First-principles data

TlGaSeTe (space group R3m)
functional: r2SCAN+D3(BJ)
remark: doubtful: the gap is so narrow that the bands may be crossed or inverted
computed smallest direct gap: 0.128 eV

HfZrSe4 (space group P-4m2)
functional: LDA
volume: 23 Å³ per atom

PdNi3 (space group R-3m)
functional: MACE-MPA-0 (machine-learned potential)
volume: 12 Å³ per atom

TiO2 (space group P6_222)
functional: GGA-PBE
mean electronic relative permittivity: 3.657
long-wavelength refractive index (mean over directions): 1.912
birefringence (extraordinary less ordinary index): 0.036
observed: TiO2 (phase not stated): refractive index = 2.72 (powder, at 589 nm, pigment); TiO2 (rutile, P42/mnm): electronic permittivity = 7.37 (weighted mean over directions), size of the birefringence = 0.29 (at 589 nm, uniaxial positive)